Si-doped tetragonal ZrO₂ (P42/nmc) with 6.25% of the cation sites substituted, coherent with the (111) plane of the polar phase at -3% biaxial strain, in its own most stable orientation, one SQS supercell (Zr₃₀Si₂O₆₄) by DFT (r2SCAN) (remark: the same calculation in r2SCAN+rVV10 missed its lab check; the tetragonal cell is distorted, and is tetragonal only on average) => mean static permittivity (at fixed strain) 30.6, static permittivity normal to the film (at fixed strain, with its fourfold axis at about 55° to the film's normal) 31.2, lowest principal static permittivity (at fixed strain) 19.2, middle principal static permittivity (at fixed strain) 34.0, highest principal static permittivity (at fixed strain) 38.4
Ce-substituted Pca2₁ Hf₀.₅Zr₀.₅O₂, 12.5% of cation sites, cell and ions relaxed to zero stress, single Hf₁₄Zr₁₄Ce₄O₆₄ SQS cell by DFT-PBEsol => mean static permittivity (at fixed strain) 27.0, static permittivity along the long axis a (at fixed strain) 23.4, static permittivity along b (at fixed strain) 28.8, static permittivity along the polar axis c (at fixed strain) 28.9